DFT results

[mBEEF] NiZrHf₂ (P4/mmm), (110) surface, d_slab = 11.2 Å: electronic density of states near the Fermi level (within about 0.2 eV) = 0.911 states/eV per atom
[r²SCAN] CuTiHf (P4/mmm): electronic density of states near the Fermi level (within about 0.4 eV) = 0.642 states/eV per atom
[revM06] In3AlAs2Sb2 (P1): theoretical maximum gap around the Fermi energy = 2.057 eV, theoretical highest occupied to lowest unoccupied eigenvalue gap = 2.057 eV
[rVV10] MnPtSe4 (C2/m) (remark: not the ground state): theoretical band gap = 0.00 eV
[HSE06] magnesium selenate (MgSeO₄) (I4̄), (100) surface, d_slab = 8.1 Å (remark: doubtful: it includes the strain energy of another functional's geometry): specific surface energy = 0.39 J m-2
[HSE06] Sn₂AgPd (P3̄m1), (101̄0) surface, d_slab = 10.8 Å (remark: doubtful: it includes the strain energy of another functional's geometry): specific surface energy = 0.80 J m-2
[HSE06] Pd₂Nb (I4/mmm), (100) surface, d_slab = 10.0 Å: electronic density of states near the Fermi level (within about 0.2 eV) = 0.677 states/eV per atom
[PBEsol] LaRu2Si2N (I4/mmm), (100) surface, 8.1 Å film: work function = 4.33 eV